Crystal, Space group, Functional, Result
Sr2FeNbO6, Fm-3m, HSE06, max abs(m) in Fe atomic spheres 4.05 μ_B
Rb2AgPdF6, "Fm-3m, #225", HSE06, max abs(m) in Pd atomic spheres 0.95 μ_B; max abs(m) in Ag atomic spheres 0.19 μ_B